Computed values

Calculations on Cs2KRh(CN)6 [P21/c] with DFT (r2SCAN) yield a C 2p orbital occupancy per atom of 2.5, a band center ε_2p − E$_{VBM}$ of occupied C states of -2.37 eV, a N 2p orbital occupancy per atom of 3.7 and a band center ε_2p − E$_{VBM}$ of occupied N states of -1.68 eV.

Calculations on Y$_{4}$NiIn [F$\bar{4}$3m, No. 216] with DFT (r2SCAN) yield a G of 25.1 GPa, a Young's modulus E of 66.0 GPa, a Poisson's ratio of 0.32, a mass density of 5.58 g/cm^3, a bulk modulus under hydrostatic loading of 60.4 GPa and an A^U of 0.18.